Computed values

According to HSE06 on r²SCAN+rVV10 geometries, tetragonal Hf$_{0.5}$Zr$_{0.5}$O$_2$ in P42/nmc with Al at 3.12% and Sc at 3.12% of the cation sites and O vacancies at 1.56% of the O sites for charge neutrality (zero stress, one Hf$_{15}$Zr$_{15}$AlScO$_{63}$ special quasirandom structure (SQS)) (remark: not checked against measurements) has a calculated band gap (counting any defect levels) of 5.71 eV.

According to HISS, Ti on Hf's site next to a vacancy of O in monoclinic HfO2 [P21/c] (on the O site with 4 Hf neighbours at a mean 2.20 Å, net spin 1 μB at charge -1 and 2 μB at charge -2) (remark: such values missed their lab check) has a vertical photoionization energy (electron release from charge -2) of 1.70 eV.

At the optB86b-vdW on r²SCAN geometries level, osmium hopping between interstitial positions in Ti$_3$SiC$_2$ [P6$_3$/mmc] (remark: not checked against measurements) shows a migration barrier (within the (001) plane) of 1.14 eV, a upper bound on the migration barrier (in all three dimensions) of 8.72 eV and a solution energy at the highest saddle (against bulk Os) of 2.42 eV.

According to r²SCAN, the substitutional Ni-F pair (both on Cu sites) in Cu [Fm$\bar{3}$m] (108-site supercell, pair separation 2.07 Å, lattice-site separation 2.53 Å, 4 common host neighbors) has a shortest F-Cu distance of 2.30 Å and a displacement of F off the lattice site of 0.50 Å.

At the B3LYP-D4/C-PCM level, the first transition structure in the reaction where HF cleaves the Si–N bond of SiF$_3$–NHSi(NH$_2$)$_3$ (a molecular model of silicon nitride) in water (3 further explicit waters, etchant at 1 mol/L, associative path; at this point: Si-F forms) shows a Si-N distance (bond to the leaving group) of 1.675 Å, a magnitude of the imaginary frequency of 73 cm-1, a Si-F distance (forming bond) of 2.788 Å and an angle between the forming bond and the bond to the leaving group of 83 degrees.

At the LAK with a full core hole on r²SCAN geometries level, an O atom (neighbours Zn at 1.96 Å (which has 4 O), Zn at 2.01 Å (4 O), Zn at 2.04 Å (4 O), In at 2.17 Å (3 O); 2.91 Å from the defect) at an O vacancy (charge 0; the missing O was bonded to 2 In and 2 Zn; nearest metals In at 1.7 Å, Zn at 1.9 Å, Zn at 2.1 Å, In at 2.9 Å and Zn at 3.2 Å) in non-crystalline In-Zn oxide of metal composition In:Zn = 1:5 (smeared by 1 eV, energy axis anchored to the peak position measured for ZnO) (remark: such values missed their lab check; a learned potential made the glass; it may ionize in a larger cell) shows an onset of the O K-edge absorption (where the cross-section reaches 0.25 Mb) of 531.45 eV, a centroid of the O K-edge absorption (over 528 to 548 eV) of 538.47 eV, a peak energy of the O K-edge absorption (1st of 3 peaks) of 534.6 eV, a peak energy of the O K-edge absorption (2nd of 3 peaks) of 537.1 eV and a peak energy of the O K-edge absorption (3rd of 3 peaks) of 546.7 eV.

According to r²SCAN, a Zn atom (bonded to 4 O; 3.91 Å from the defect) at interstitial H (charge -1; as H on metal; nearest metals Zn at 1.6 Å, In at 1.9 Å, Zn at 2.4 Å, Zn at 2.5 Å and Ga at 2.9 Å) in amorphous In-Ga-Zn oxide (In:Ga:Zn = 2:1:3) (remark: not checked against measurements; a learned potential made the glass; usually not the lowest form at this charge; without the cell's charged background, about 0.2 eV higher per unit of positive charge; with the core hole its sign may differ) has an initial-state Zn 1s binding-energy shift (relative to its element's mean in the defect-free film) of 0.37 eV and an initial-state Zn 1s binding-energy shift (relative to the same atom without the defect) of 0.11 eV.

According to PBEsol on r²SCAN+rVV10 geometries, a zero-bias junction of FE Hf$_{0.5}$Zr$_{0.5}$O$_2$(001) (Pca2_1) with Ti-terminated TiN(111) on both sides (8 cation planes thick, ordered alloy, rock-salt TiN strained to fit the film, single domain, polarization counted from cubic fluorite, with Ga in place of all the outermost cations and 1/2 O removed for each outermost cation at its top interface) (remark: not checked against measurements; an interface reacted) has a difference between the polarities in the two interfaces' mean electron barrier (polarized up minus down) of 0.02 eV and an energy difference between the polarities (polarized up minus down) of -0.76 J/m².

At the r²SCAN+rVV10//rev-vdW-DF2 level, adsorbed [Ir(acac)3] on the (100) surface of iridium (acac: acetylacetonate) (remark: the same calculation in rev-vdW-DF2 missed its lab check on binding energies) shows a harmonic free energy of adsorption at 10 Pa (200 °C) of -2.16 eV, a harmonic free energy of adsorption at 10 Pa (300 °C) of -1.78 eV and a harmonic free energy of adsorption at 10 Pa (400 °C) of -1.40 eV.

At the optB88-vdW//rev-vdW-DF2 level, the reaction Ru(PhEt)(chd)(g) → Ru(s) + PhEt(g) + chd(g) (PhEt: ethylbenzene, chd: 1,3-cyclohexadiene) (remark: this method missed its lab check, putting depositions too far uphill) shows an electronic reaction energy of -0.88 eV, a reaction free energy with each gas at 1 bar (200 °C) of -1.83 eV, a reaction free energy with each gas at 1 bar (300 °C) of -2.02 eV and a reaction free energy with each gas at 1 bar (400 °C) of -2.20 eV.

At the r²SCAN+rVV10 level, the band of the Si-O stretch of OH bonded to Si and Zr (one mode per cell) at the reacting site before the step Zr-O-H* + HfCl4 → Zr-O-HfCl3* + HCl (earlier: ZrCl4 binds at O-H and loses Cl as HCl, then H2O replaces the grafted group's Cl with OH, releasing HCl (three times)) on α-cristobalite SiO$_2$(101) with a single-silanol density of 4.9 nm⁻² (in-plane cell area of 1.6 nm²) (remark: such values missed their lab check in r2SCAN+rVV10) shows a harmonic wavenumber of 859 cm-1 and a harmonic wavenumber with D in place of H of 861 cm-1.

According to B3LYP-D4/C-PCM, the fourth intermediate in the aqueous cleavage of the Si-N bond of Si(NHSiH3)(NH2)2-NHSiH3 (a cluster model of silicon nitride) by HF2⁻ with NH4⁺ (3 further explicit waters, etchant at 1 mol/L, its parts already together, associative path; at this point: adduct) has a Si-N distance (bond to the leaving group) of 1.925 Å.

According to LAK ΔSCF on r²SCAN geometries, an O atom (neighbours Ga at 1.85 Å (which has 4 O), Zn at 2.11 Å (5 O), In at 2.13 Å (6 O), In at 2.24 Å (6 O)) in amorphous phase of In-Ga-Zn-O with 2:3:1 cation stoichiometry (quenched, defect-free, sample ID 3) (remark: not checked against measurements; a learned potential made the glass) has a core-level O 1s binding-energy shift (relative to its element's mean in the defect-free film) of -0.22 eV.

At the PBE0-D3(BJ)//ωB97X-D3(BJ) level, the Mo(NH$_2$)$_2$Cl$_3$···NH$_3$ precursor complex on the gas-phase protolysis pathway to Mo(NH$_2$)$_3$Cl$_2$ + HCl (doublet state) (remark: not checked against measurements) shows an enthalpy at 298 K relative to the separated reactants of -85.0 kJ/mol.

At the LAK on r²SCAN geometries level, a Ga atom (bonded to 4 O; 3.05 Å from the defect) at an O vacancy (charge +2; the missing O was bonded to 3 In; nearest metals In at 2.0 Å, In at 2.3 Å, In at 2.4 Å, Ga at 3.1 Å and Ga at 3.4 Å) in amorphous phase of In-Ga-Zn-O with 3:2:1 cation stoichiometry (remark: such values missed their lab check; a learned potential made the glass) shows a quadrupole coupling C_Q of ⁷¹Ga of -11.7 MHz.

At the r²SCAN+rVV10 with HSE06 band edges level, Be on Bi's site in rhombohedral Bi2Se3 [R-3m] (in the growth that favours it most, with chemical potentials relative to the elements of -1.88 eV for Be and -1.09 eV for Bi) (remark: not checked against measurements) shows a formation energy with Fermi level at valence band top (charge +1) of 1.54 eV, a formation energy with Fermi level at valence band top (charge -1) of 1.40 eV and a formation energy with Fermi level in mid gap of 0.99 eV.